Task: estimate the hybrid DFT (HSE06) result for cadmium oxide (space group P6_3/mmc, no. 194).
Answer: calculated direct gap Eg,dir 1.366 eV
In the lab, CdO (rocksalt, Fm-3m) shows a smallest direct gap of 2.3 eV (optical band gap).

Q: What does mBEEF give for Th2NBiO (space group I-4m2)?
A: The calculated direct gap Eg,dir is 0.611 eV.